compound  symmetry  functional  result
AgAu2Cd4  R-3m, rhombohedral  r²SCAN  Im ε_inter at ħω = 3 eV 11; Im ε_inter at ħω = 5 eV 2.8
Ti3TcRh2  P4/mmm  r²SCAN  Im ε_inter at ħω = 0.5 eV 52; Im ε_inter at ħω = 0.75 eV 32; Im ε_inter at ħω = 1 eV 26; Im ε_inter at ħω = 1.25 eV 27; Im ε_inter at ħω = 1.5 eV 28; Im ε_inter at ħω = 2 eV 26
Pd8In2P  P4/mmm  r²SCAN  Im ε_inter at ħω = 0.5 eV 40; Im ε_inter at ħω = 0.75 eV 38; Im ε_inter at ħω = 1 eV 51; Im ε_inter at ħω = 1.25 eV 50; Im ε_inter at ħω = 1.5 eV 34; Im ε_inter at ħω = 2 eV 23
Sc3MgC  P6_3/mmc, hexagonal  r²SCAN  Im ε_inter at ħω = 3 eV 9.8; Im ε_inter at ħω = 5 eV 6.7
SrLa2Pt  R-3m  r²SCAN  Im ε_inter at ħω = 3 eV 3.6; Im ε_inter at ħω = 5 eV 4.9
PdRhTe3  Cmc2_1, orthorhombic  r²SCAN  Im ε_inter at ħω = 0.5 eV 46; Im ε_inter at ħω = 0.75 eV 32; Im ε_inter at ħω = 1 eV 29; Im ε_inter at ħω = 1.25 eV 26; Im ε_inter at ħω = 1.5 eV 20; Im ε_inter at ħω = 2 eV 18
Hf2CoAl3  P63/mmc  r²SCAN  Im ε_inter at ħω = 3 eV 15; Im ε_inter at ħω = 5 eV 9.0
ScNi5Al4  P4/mmm, tetragonal  r²SCAN  Im ε_inter at ħω = 0.5 eV 40; Im ε_inter at ħω = 0.75 eV 38; Im ε_inter at ħω = 1 eV 21; Im ε_inter at ħω = 1.25 eV 12; Im ε_inter at ħω = 1.5 eV 9.1; Im ε_inter at ħω = 2 eV 8.6
ScZr6N8  Fm-3m, cubic  r²SCAN  Im ε_inter at ħω = 3 eV 6.9; Im ε_inter at ħω = 5 eV 5.2
Hf2TiAlN  P4/mmm, tetragonal  r²SCAN  Im ε_inter at ħω = 3 eV 20; Im ε_inter at ħω = 5 eV 7.6
BaPdCuP2  I-4m2, tetragonal  r²SCAN  Im ε_inter at ħω = 3 eV 8.5; Im ε_inter at ħω = 5 eV 8.2
CaZnPb  P6_3mc, hexagonal  r²SCAN  Im ε_inter at ħω = 3 eV 15; Im ε_inter at ħω = 5 eV 5.1
Ni2PtCu2Ga2  C2/m, monoclinic  r²SCAN  Im ε_inter at ħω = 0.5 eV 61; Im ε_inter at ħω = 0.75 eV 37; Im ε_inter at ħω = 1 eV 29; Im ε_inter at ħω = 1.25 eV 24; Im ε_inter at ħω = 1.5 eV 22; Im ε_inter at ħω = 2 eV 19
La2Ni4GaSn3  P-4m2  r²SCAN  Im ε_inter at ħω = 0.5 eV 67; Im ε_inter at ħω = 0.75 eV 29; Im ε_inter at ħω = 1 eV 23; Im ε_inter at ħω = 1.25 eV 17; Im ε_inter at ħω = 1.5 eV 15; Im ε_inter at ħω = 2 eV 12
LaAu2Zn3  P6/mmm  r²SCAN  Im ε_inter at ħω = 0.5 eV 78; Im ε_inter at ħω = 0.75 eV 52; Im ε_inter at ħω = 1 eV 33; Im ε_inter at ħω = 1.25 eV 24; Im ε_inter at ħω = 1.5 eV 21; Im ε_inter at ħω = 2 eV 14
HfP  R3m, rhombohedral  r²SCAN  Im ε_inter at ħω = 3 eV 13; Im ε_inter at ħω = 5 eV 10